{"compound": "tetragonal MoCaBa2O6", "space_group": "I4/m, #87", "method": "HSE", "calculated band gap [eV]": 3.62}
{"compound": "tetragonal Ba2TlSbO6", "space_group": "I4/m, #87", "method": "r²SCAN", "calculated band gap [eV]": 0.77}
{"compound": "monoclinic In2BeAt4", "space_group": "P2_1, #4", "method": "r²SCAN+rVV10", "calculated band gap [eV]": 2.13}
{"compound": "rhombohedral MnLi3H6", "space_group": "R-3, #148", "method": "r²SCAN", "calculated band gap [eV]": 0.59}
{"compound": "MgAlF5", "space_group": "Cm", "method": "HSE", "calculated band gap [eV]": 9.36}
{"compound": "NaPF6", "space_group": "I4/m", "method": "HSE", "calculated band gap [eV]": 9.87}
{"compound": "tetragonal Li4NaF5", "space_group": "I4/mmm, #139", "method": "r²SCAN", "calculated band gap [eV]": 9.02}
{"compound": "LiCuCl2", "space_group": "P63/mmc", "method": "HSE", "calculated band gap [eV]": 4.56}
{"compound": "Cs5IBr4", "space_group": "C2/m", "method": "HSE", "calculated band gap [eV]": 5.41}
{"compound": "tetragonal ZnNaP", "space_group": "P4/nmm, #129", "method": "DD-RSH-CAM with spin-orbit coupling", "calculated band gap [eV]": 2.19}
{"compound": "tetragonal Cr2NiO4", "method": "r²SCAN+U", "calculated band gap [eV]": 1.91, "measured": "Cr2NiO4 (spinel, Fd-3m): optical gap = 1.8 eV (ceramic, 298 K, direct-transition plot, UV-Vis absorption)"}
{"compound": "orthorhombic LiSiBO4", "space_group": "C222_1, #20", "method": "r²SCAN", "calculated band gap [eV]": 6.96}
{"compound": "monoclinic ZnLi2GeSe4", "space_group": "Pc, #7", "method": "HSEsol", "calculated band gap [eV]": 2.86, "measured": "band gap = 1.86 eV (monoclinic)"}
{"compound": "trigonal Lu2O2Se", "space_group": "P-3m1, #164", "method": "rev-vdW-DF2", "calculated band gap [eV]": 2.02}
{"compound": "rhombohedral Y2K2GeTe5", "space_group": "R3m, #160", "method": "HSE", "calculated band gap [eV]": 1.78}
{"compound": "hexagonal Ti2N2S", "space_group": "P6_3/mmc, #194", "method": "HSE", "calculated band gap [eV]": 0.33}